| Formula | Symmetry | Theory | Result |
|---|---|---|---|
| copper(II) tungstate (CuWO4) | P2_1/c | r2SCAN meta-GGA | elastic constant (C44) 129 GPa; elastic constant (C55) 64.0 GPa; elastic constant (C66) 158 GPa; elastic constant (C15) 12.4 GPa; elastic constant (C25) -40.3 GPa; elastic constant (C35) -26.6 GPa |
| Ni3Ir | Pmmn | r2SCAN meta-GGA | elastic constant (C11) 404 GPa; elastic constant (C12) 156 GPa; elastic constant (C13) 170 GPa; elastic constant (C22) 390 GPa; elastic constant (C23) 191 GPa; elastic constant (C33) 392 GPa |
| Mg3IrPt2 | Cmmm | r2SCAN meta-GGA | width of hyperbolic range 0.00 eV; mean interband ε2 from 800 to 2500 nm 41 |
| Sc6HfZr2 | C2/m | r2SCAN meta-GGA | formation energy 0.03 eV per atom |
| Cu3VSeS3 | R3m | r2SCAN meta-GGA | hole mass (in the ab plane) 0.87 m_e; hole mass (along c) 0.89 m_e |
| BaSrMn2O5 | P4/mmm | r2SCAN+U | gap slope with pressure 6.5 meV/GPa; calculated gap slope with log volume -0.82 eV; log moment slope with log volume 0.31; hydrostatic bulk modulus 127 GPa |
| TiRhCuIn | F-43m | r2SCAN meta-GGA | absorption of a small sphere in water (400 to 700 nm) 12 μm²/μm³; absorption of a small sphere in water (700 to 1350 nm) 3.9 μm²/μm³ |
| C10H11ClO4S | P2_1 | r2SCAN+rVV10 | volume 9.9 Å³ per atom |